Computed values

Compound, System, Functional, Remark, Result
interstitial C at the coincidence interface of RhAl(110) with O-terminated α-quartz SiO2(0001), "most stable interstitial site, one solute atom per 1.25 nm², matched at 10:6 surface cells, rotated by 0°, SiO2 strained by 0.9% and -1.1%", r²SCAN, "not checked against measurements; an idealized interface, with no sites tried inside the SiO2; the partner has distorted", segregation energy relative to an interstitial site in bulk RhAl (negative = favourable) -4.10 eV
interstitial F at the Σ3 (112)[11̄0] symmetric tilt grain boundary in RhAl with the CsCl structure, one solute atom per 0.87 nm², r²SCAN, not checked against measurements, lowest segregation energy relative to an interstitial site in bulk RhAl (negative = favored) -1.61 eV